Simulation summary

Calculations on Ni2SiGe (space group P4/mmm) with PBE yield a heat of formation of -0.14 eV atom⁻¹.
With PW91, we obtain for NaIn2 (space group I4/mmm, #139) a volume of 27.2 Å^3/atom.